DFT results

At the TPSS level, HfTaV4 (R-3m) (remark: doubtful) shows a density of states within about 0.4 eV of the Fermi level of 1.459 states/eV per atom.
At the SCAN level, PbSi5Ge4C2 (Cm) shows a density of states within about 0.4 eV of the Fermi level of 0.090 states/eV per atom.
At the LDA level, Co2CuS4 (Fd-3m) (at a pressure of 2.5 GPa) shows a density of states within about 0.4 eV of the Fermi level of 0.462 states/eV per atom.
At the WC level, Co9Ta2Ti (P4/mmm) (at a pressure of 2.5 GPa) shows a density of states within about 0.4 eV of the Fermi level of 1.096 states/eV per atom.